Computed values

crystal, symmetry, method, average coefficient of linear thermal expansion between 300 K and 1200 K from MD simulations using a DFT-corrected machine-learning potential [ppm/°C]
Bi2 O5 Ti1, Cmc2_1, "PET-MAD corrected by r2SCAN, by classical dynamics", 11.6
terbium phosphate (TbPO4), P2_1/c, "PET-OMat corrected by r2SCAN, by classical dynamics", 11.1